Simulation summary

Calculations on strontium tellurate (SrTeO$_4$) (P2$_1$/c, monoclinic) with r²SCAN+rVV10 yield a mass density of 5.14 g/cc, a decomposition energy (negative if stable) of -91 meV/atom and a cohesive energy of 4.66 eV atom⁻¹.